1. a-HfO2 carrying 6.7 OH nm⁻², 6.7 nm⁻² of which were then replaced by F, recoil ejection of HfF from the surface, single-trajectory MD, 16.91 eV recoil of the whole HfF group along the outward surface normal, 2 Hf-O and 3 Hf-F bonds to the surface, Hf 1.90 Å below the highest atom, 1.19 nm² cell, 0 K: r2SCAN molecular dynamics (remark: a learned potential made the glass) emission angle θ with respect to the surface normal as the HfF3O comes clear 18 deg, lateral KE of the ejected HfF3O as it comes clear 0.15 eV, kinetic energy of the HfF3O group about its centre of mass as it comes free 1.57 eV, kinetic energy in the slab upon escape of the HfF3O species 1.72 eV, Δr_max of the slab atoms as the ejected HfF3O comes clear 1.33 angstrom
2. monolayer of MoS2, then modified (S replaced by 2 O: 11.5 per nm²), recoil ejection of MoO4 from the surface, recoil of 24.06 eV along the outward normal given to the entire MoO4 group with the ligands it shares with neighbours, 2 Mo–O and 3 O–Mo surface bonds, Mo 1.85 Å beneath the top atom, cell area 1.40 nm², 0 K, one trajectory: r2SCAN molecular dynamics emission angle θ with respect to the surface normal as the MoO3 comes clear 23 deg, lateral KE of the ejected MoO3 as it comes clear 0.45 eV, kinetic energy of the MoO3 group about its centre of mass as it comes free 3.52 eV, kinetic energy in the slab upon escape of the MoO3 species 5.03 eV, Δr_max of the slab atoms as the ejected MoO3 comes clear 4.21 angstrom
3. α-quartz SiO2(10-10) with 7.6 vicinal silanols per nm², recoil ejection of Si(OH) from the surface, Si(OH) launched as a whole with 26.13 eV along the outward normal, its Si having 3 bonds to surface O and lying 1.35 Å below the outermost atom, 1.31 nm² surface cell, T = 0 K, single trajectory: r2SCAN molecular dynamics emission angle θ with respect to the surface normal as the SiO(OH) comes clear 51 deg, lateral KE of the ejected SiO(OH) as it comes clear 1.17 eV, kinetic energy of the SiO(OH) group about its centre of mass as it comes free 1.25 eV, kinetic energy in the slab upon escape of the SiO(OH) species 4.93 eV, Δr_max of the slab atoms as the ejected SiO(OH) comes clear 1.97 angstrom
4. initially bare TiN(100), then modified (N replaced by O: 11.2 per nm²), recoil ejection of TiO from the surface, kick along the outward normal to the group TiO as a whole with ligands that it shared with its neighbours, which has 4 Ti-O and 3 O-Ti bonds to the surface and whose Ti lies 0.88 Å below the highest atom, 0.71 nm² cell at 0 K, one trajectory after a recoil of 7.328 eV: r2SCAN molecular dynamics θ_exit (from the surface normal, as the Ti comes clear) 48 deg, E∥ of Ti as it clears the surface 0.30 eV, slab kinetic energy as the Ti atom clears the surface 1.37 eV, max. displacement in the slab as the Ti gets clear 0.42 angstrom